Computed values

Compound; Symmetry; Case; Functional; Remark; Workfunction [eV]
Y2SiSe; R-3m; (11-20) surface, 10.1 Å film; r²SCAN; -; 3.72
ScAgAs2; -; (101) surface slab, roughly 11 angstroms thick, using the ordered phase's crystallographic axes, outermost silver atoms replaced by cadmium; HSE06; -; 3.17
elemental selenium (Se); -; (001) surface slab, ca. 11 Å thick, outermost selenium exchanged for tellurium; HSE12s; doubtful: the cells may differ in a second way, such as a distortion that only some of them made, so their differences needn't come from the stated change; 5.38
AgCu9; P4/mmm; (101) face, 7.7 Å thin film; r²SCAN; -; 4.45
TaCo; Cmcm; (010) face, 8.3 Å thin film; r²SCAN; -; 3.84
Ti2Mo2Ru; I4/mmm; (110) face, 4.4 Å thin film; PBEsol; -; 4.47
Mg2ZrTi; -; (110) surface slab, ca. 8 Å thick, outermost magnesium exchanged for zinc; r²SCAN; -; 3.62
Ru3PtGeSi3; -; (110) film, about 11 Å thick, with Ga for the outermost Si; LDA; -; 5.03